[r²SCAN+rVV10] freestanding Hf0.5Zr0.5O2 membrane with (101) faces and 8 cation layers, derived from the polar oIII polymorph (Pca2_1), polar axis c, Hf and Zr in alternate planes, at -3% biaxial strain, bare (remark: not checked against measurements): σxx of the identically strained bulk (x ∥ 4.89 Å in-plane lattice vector, tensile > 0) = -13.33 GPa, yy component of the bulk stress tensor at equal strain (x along the 4.89 Å cell vector, z along the film normal, positive for tension) = -12.98 GPa, abs(σxy) of the bulk at equal strain (x ∥ 4.89 Å cell edge, xy = film plane) = 0.07 GPa